Simulation summary

We ran GAM on Fe6Co2PdPtNi2 [Cm] and found that its net magnetic moment is 1.88 μB per atom.

When Cd3Hg2SeTe4 [R3m] is calculated with r2SCAN+D3(BJ)-ATM (remark: doubtful: the gap is so narrow that the bands may be inverted), the mean electron effective mass is 0.03 electron masses.

We ran PBEsol on O_N (next to 6 Hf) in ordered Hf1.5Zr0.5N [P-3m1] (1/12 substitution) and found that its density of states within about 0.4 eV of the Fermi level is 0.659 states/eV per atom.

When a thin film exposing the (10-10) face of Y3PtIn3Sn2 (about 13 Å thick, orientation given in the ordered crystal's axes, with lead in place of the outermost tin) is calculated with r²SCAN, the density of states within about 0.2 eV of the Fermi level is 0.302 states/eV per atom.

When boron nitride (BN) [F-43m] is calculated with GW (G0W0 from r2SCAN), the calculated widest gap near the Fermi level is 6.096 eV and the calculated gap between filled and empty levels is 6.096 eV. As measured, BN (F-43m) has a band gap of 6.0 eV (cubic).

We ran r²SCAN on the (1 0 1) facet of PdNiSn4 [P4/mmm] (7.3 Å slab) and found that its work function is 4.48 eV.

When Cs2Na3LiAs2 [Pm] is calculated with DD-r2SCANH, the calculated widest gap near the Fermi level is 1.391 eV and the calculated gap between filled and empty levels is 1.391 eV.

When the (10-10) facet of Ba7Sr4Ca [P-3m1] (11.7 Å slab) is calculated with r2SCAN+D3(BJ)-ATM, the calculated band gap is 0.00 eV.

When v_Rh^{×} in RhCo6Pt [P4/mmm] (32-atom supercell, referenced to the pure elements) is calculated with MACE-MPA-0 (machine-learned potential), the formation energy is 1.88 eV.

When v_Cr^{×} (4-fold site) in RbCrCl3 [P-1] (supercell of 30 atoms) is calculated with HSE06 (remark: not the ground state), the calculated gap between filled and empty levels is 2.238 eV, the net spin moment of the cell is 18 μB and the largest spin moment on one atom is 3.608 μB.

When Cu_Mg (next to 1 S and 3 Se) in MgCdSSe [Cm] (1/8 substitution) is calculated with PBEsol (remark: doubtful: the moment doesn't fit the electron count, so bands are partly filled on this k-mesh), the net spin moment of the cell is 0.555 μB and the largest spin moment on one atom is 0.183 μB.

We ran WC on Sb substituting for Te (8-fold site) in Tl4PbTe3 [I4/mcm] (1 in 12) and found that its calculated gap between filled and empty levels is 0.000 eV.

When a 2D slab of MnAs2F12 [P-1] (1 ML) is calculated with r2SCAN+rVV10, the largest spin moment on one atom is 4.446 μB.

When v_Zn^{×} (site 3 of 3) in KNaZn3O4 [Cm] (supercell of 27 atoms) is calculated with TASK, the net spin moment of the cell is 2 μB and the largest spin moment on one atom is 0.632 μB.

We ran r2SCAN0 on W_Sn in rock salt stannous telluride (1/16 substitution) (remark: doubtful: the moment doesn't fit the electron count, so bands are partly filled on this k-mesh) and found that its calculated gap between filled and empty levels is 0.000 eV, its net spin moment of the cell is 3.75 μB and its largest spin moment on one atom is 2.512 μB.

We ran r2SCAN+D3(BJ)-ATM on the (110) surface of ScHfAg [Pnma] (8.5 Å film) and found that its density of states within about 0.2 eV of the Fermi level is 0.860 states/eV per atom.